- chlorinated rutile TiO2(110), with 2.6 terminal Cl and 2.6 bridging Cl per nm², C atom (bonded to 3 H and C) of intact adsorbed EtSH, coverage 0.87 per nm²: HSE06 ΔSCF on r2SCAN+rVV10 geometries (remark: not checked against measurements) C 1s binding energy shift relative to C bonded to 3 H and C in gas-phase ethanethiol -0.18 eV
- α-Al2O3 in R-3c, C on Al's site next to Zr on Al's site, charge +1, spin 1/2, about C3 symmetry, nucleus: Al with 6 O at 1.82 to 2.14 Å, 3.19 Å from the atom with the most spin, mean of 3 alike: DD-PBE0 on HSE06 geometries (remark: this charge is never the stable one; the isotropic part lacks core polarization) ²⁷Al Fermi contact coupling A_iso 10.9 MHz, axial part b of the aluminum-27 hyperfine interaction (A∥ = A_iso + 2b) 1.32 MHz
- perovskite SrHfO3, (001) film at 0% biaxial strain, space group Pnma, pseudocubic axes a ≤ b: LDA (remark: the same calculation in r2SCAN+rVV10 missed its lab check; r2SCAN+rVV10 missed a lab check of how strain shifts anatase's soft mode) ω_soft (E ∥ a) 141 1/cm, frequency of the soft mode polarized along c 141 1/cm, soft-mode fraction of the ionic dielectric constant along a 0.12, soft-mode fraction of the ionic dielectric constant along c 0.12
- Mg/Sn co-doped zinc-blende GaN (4.17% Mg and 4.17% Sn, as fractions of cation sites), relaxed lattice parameters and positions (zero stress), one Ga44Mg2Sn2N48 SQS, no configurational averaging: r2SCAN+rVV10 cell volume per cation 23.02 Å3